zinc-blende indium phosphide, C–P defect pair (C_P–P_In), charge +1, atom: P with 1 C at 1.78 Å and 3 P at 2.30 Å, part of the defect
functional: PBEsol ΔSCF on r2SCAN geometries
remark: such values missed their lab check, which had only other elements; one k-point can split like atoms by about 0.3 eV
core-level P 2p binding-energy shift (relative to the perfect crystal): 3.05 eV